DFT results

compound & system & method & remark & reaction energy per molecule (from the uncoated surface and the gas, negative if favourable) [eV] \\
\hline
bare Cu(111) surface & ordered monolayer of the phosphonic acid C11H25O3P (R-PO(OH)2 → RPO3H* + ½ H2, R = undecyl), 3.64 molecules per nm², 1 per cell & optB88-vdW on rev-vdW-DF2 geometries & not checked against measurements & -2.63 \\